According to DFT (r2SCAN), a neutral chromium vacancy in A15 Cr₃Ge (chromium-rich environment) has an E_form of 0.7 eV. According to DFT (r2SCAN), a neutral manganese vacancy in D023 MnPd₃ (manganese-rich environment) has an E_form of 2.7 eV. According to DFT (r2SCAN), a neutral barium vacancy in trigonal Ba₂₁Al₄₀ [P31m] (Ba-rich chemical potential, lattice site 3c, frac. coords. [0.33, 0, 0.32]) has an E_form of 1.7 eV. At the DFT (r2SCAN) level, a neutral vanadium vacancy in fingerite (Cu₁₁V₆O₂₆) (Wyckoff 2i, x = 0.43, y = 0.09, z = 0.25, vanadium-rich growth) shows an E_form of 10.5 eV. According to DFT (r2SCAN), a neutral barium vacancy in hexagonal BaZnSiO₄ [P6₃] (barium-rich environment, lattice site 2b: x/a = 1/3, y/b = 2/3, z/c = 0.03) has an E_form of 10.1 eV. At the r2SCAN+rVV10 level, a neutral tellurium vacancy in rhombohedral Th₈Tc₃Te₄S [R-3m] (Wyckoff 9e, x = 0.5, y = 0, z = 0, tellurium-rich growth conditions) shows an E_form of 3.7 eV. According to DFT (r2SCAN), a neutral Ba vacancy in BaZrSi3O9 [P-6c2] (Ba-rich) has an E_form of 11.6 eV. At the DFT (r2SCAN) level, a neutral Zr vacancy in Zr6Ru7Ga16 [Fm-3m] (Zr-rich) shows an E_form of 2.0 eV. At the DFT (r2SCAN) level, a neutral magnesium vacancy in MgSc₂S₄ thiospinel (magnesium-rich environment) shows an E_form of 5.9 eV. At the DFT (r2SCAN) level, a neutral copper vacancy in cubic NiCu₃ [Pm-3m] (copper-rich environment) shows an E_form of 1.5 eV. According to r2SCAN+rVV10, a neutral tellurium vacancy in monoclinic VTe₂ [C2/m] (tellurium-rich environment) has an E_form of 1.6 eV. According to r2SCAN+U, a neutral oxygen vacancy in A-site-ordered perovskite BaLaCo₂O₆ (Wyckoff position 1d at (0.5, 0.5, 0.5), in the O-rich limit) has an E_form of 0.0 eV.